compound & space group & functional & result \\
\hline
RhAu$_2$In$_2$Bi$_2$ & No. 12 & r²SCAN & interband ε2 (0.5 eV) 72; interband ε2 (0.75 eV) 62; interband ε2 (1 eV) 45; interband ε2 (1.25 eV) 39; interband ε2 (1.5 eV) 33; interband ε2 (2 eV) 25 \\
SrCa$_4$InAl$_5$ & No. 187 & r²SCAN & interband ε2 (0.5 eV) 63; interband ε2 (0.75 eV) 43; interband ε2 (1 eV) 33; interband ε2 (1.25 eV) 26; interband ε2 (1.5 eV) 20; interband ε2 (2 eV) 18 \\
Y$_4$NiAg & No. 216 & r²SCAN & interband ε2 (3 eV) 9.7; interband ε2 (5 eV) 4.7 \\
YNbRu$_2$ & No. 123 & r²SCAN & interband ε2 (3 eV) 20; interband ε2 (5 eV) 12 \\
Ti$_5$Fe$_4$Pt & No. 123 & r²SCAN & interband ε2 (0.5 eV) 66; interband ε2 (0.75 eV) 40; interband ε2 (1 eV) 31; interband ε2 (1.25 eV) 28; interband ε2 (1.5 eV) 24; interband ε2 (2 eV) 17 \\
BaSb$_2$ & No. 11 & r2SCAN+rVV10 & interband ε2 (3 eV) 16; interband ε2 (5 eV) 8.1 \\
La$_2$PdAl$_2$ & No. 12 & r²SCAN & interband ε2 (3 eV) 9.2; interband ε2 (5 eV) 7.2 \\
Er$_6$Cu$_{16}$Al$_7$ & No. 225 & r²SCAN & interband ε2 (3 eV) 9.8; interband ε2 (5 eV) 7.2 \\
Ti8C4O3 & C2/m & r²SCAN & interband ε2 (3 eV) 8.8; interband ε2 (5 eV) 8.2 \\
Pd$_8$Al & No. 139 & r²SCAN & interband ε2 (0.5 eV) 71; interband ε2 (0.75 eV) 53; interband ε2 (1 eV) 43; interband ε2 (1.25 eV) 32; interband ε2 (1.5 eV) 25; interband ε2 (2 eV) 17 \\
CaCuSi & No. 109 & r²SCAN & interband ε2 (3 eV) 4.7; interband ε2 (5 eV) 7.6 \\
Pd$_8$Al$_2$B & No. 12 & r²SCAN & interband ε2 (0.5 eV) 100; interband ε2 (0.75 eV) 49; interband ε2 (1 eV) 29; interband ε2 (1.25 eV) 24; interband ε2 (1.5 eV) 21; interband ε2 (2 eV) 18 \\
Hf2ZnAl5 & Pbam & r²SCAN & interband ε2 (3 eV) 17; interband ε2 (5 eV) 12 \\
MnFe2SnN & P4/mmm & r²SCAN & interband ε2 (3 eV) 13; interband ε2 (5 eV) 8.3 \\
B₃Ir₃RhZn & #47 & r²SCAN & interband ε2 (0.5 eV) 46; interband ε2 (0.75 eV) 29; interband ε2 (1 eV) 20; interband ε2 (1.25 eV) 16; interband ε2 (1.5 eV) 17; interband ε2 (2 eV) 15 \\
Sr2MgPd4Ga3 & P-4m2 & r²SCAN & interband ε2 (3 eV) 5.7; interband ε2 (5 eV) 4.7 \\
Cu5Si & Cmmm & r²SCAN & interband ε2 (0.5 eV) 95; interband ε2 (0.75 eV) 29; interband ε2 (1 eV) 17; interband ε2 (1.25 eV) 11; interband ε2 (1.5 eV) 7.1; interband ε2 (2 eV) 6.0 \\
Ta$_6$Mo & No. 12 & r²SCAN & interband ε2 (0.5 eV) 95; interband ε2 (0.75 eV) 47; interband ε2 (1 eV) 24; interband ε2 (1.25 eV) 16; interband ε2 (1.5 eV) 12; interband ε2 (2 eV) 14 \\
Hf$_3$CSb & No. 63 & r²SCAN & interband ε2 (0.5 eV) 45; interband ε2 (0.75 eV) 28; interband ε2 (1 eV) 26; interband ε2 (1.25 eV) 24; interband ε2 (1.5 eV) 23; interband ε2 (2 eV) 16 \\
HfNbTe$_4$ & No. 164 & r2SCAN+rVV10 & interband ε2 (0.5 eV) 11; interband ε2 (0.75 eV) 17; interband ε2 (1 eV) 19; interband ε2 (1.25 eV) 25; interband ε2 (1.5 eV) 18; interband ε2 (2 eV) 6.7 \\
Y$_2$RuRh$_3$Si$_4$ & No. 115 & r²SCAN & interband ε2 (0.5 eV) 36; interband ε2 (0.75 eV) 33; interband ε2 (1 eV) 31; interband ε2 (1.25 eV) 20; interband ε2 (1.5 eV) 17; interband ε2 (2 eV) 17 \\
Gd2Rh2Cd & Immm & r²SCAN & interband ε2 (0.5 eV) 45; interband ε2 (0.75 eV) 42; interband ε2 (1 eV) 28; interband ε2 (1.25 eV) 21; interband ε2 (1.5 eV) 19; interband ε2 (2 eV) 16 \\
La$_2$Rh$_4$PtGe$_3$ & No. 115 & r²SCAN & interband ε2 (0.5 eV) 74; interband ε2 (0.75 eV) 40; interband ε2 (1 eV) 37; interband ε2 (1.25 eV) 32; interband ε2 (1.5 eV) 30; interband ε2 (2 eV) 17 \\
CaSnGe & Cmcm & r²SCAN & interband ε2 (0.5 eV) 50; interband ε2 (0.75 eV) 41; interband ε2 (1 eV) 29; interband ε2 (1.25 eV) 25; interband ε2 (1.5 eV) 24; interband ε2 (2 eV) 16 \\
Mg$_2$RhHg$_2$ & No. 139 & r²SCAN & interband ε2 (0.5 eV) 32; interband ε2 (0.75 eV) 34; interband ε2 (1 eV) 44; interband ε2 (1.25 eV) 38; interband ε2 (1.5 eV) 29; interband ε2 (2 eV) 18 \\
BaPd$_2$Zn$_3$ & No. 63 & r²SCAN & interband ε2 (0.5 eV) 85; interband ε2 (0.75 eV) 56; interband ε2 (1 eV) 35; interband ε2 (1.25 eV) 26; interband ε2 (1.5 eV) 22; interband ε2 (2 eV) 16 \\
Pd$_8$AlP$_2$ & No. 12 & r²SCAN & interband ε2 (3 eV) 9.7; interband ε2 (5 eV) 6.6 \\
Ni$_2$Ga & No. 12 & r²SCAN & interband ε2 (3 eV) 8.9; interband ε2 (5 eV) 11 \\
Pt5In & Cmmm & r²SCAN & interband ε2 (3 eV) 12; interband ε2 (5 eV) 5.3 \\
Au$_6$GaSb$_2$ & No. 12 & r²SCAN & interband ε2 (0.5 eV) 116; interband ε2 (0.75 eV) 78; interband ε2 (1 eV) 53; interband ε2 (1.25 eV) 42; interband ε2 (1.5 eV) 40; interband ε2 (2 eV) 24 \\
Ca$_2$PtAu$_3$Ge$_4$ & No. 115 & r²SCAN & interband ε2 (3 eV) 9.3; interband ε2 (5 eV) 7.1 \\
NbVCTe$_2$ & No. 156 & r2SCAN+rVV10 & interband ε2 (3 eV) 17; interband ε2 (5 eV) 8.5 \\